Calculated properties

[LDA] wurtzite GaN with Mg on 8.33% of the cation sites and Zr on 8.33% of the cation sites, (0001) film at 0% biaxial strain, one quasi-random Ga40Mg4Zr4N48 cell (remark: not checked against measurements): longitudinal sound speed along c at open circuit = 7.57 km/s
[r2SCAN] wurtzite GaN alloyed with Mg and Si at 8.33% and 8.33% of the cation sites, respectively, (0001) film, 0% biaxial strain, one Ga40Mg4Si4N48 SQS (remark: not checked against measurements): longitudinal sound speed along c at open circuit = 8.24 km/s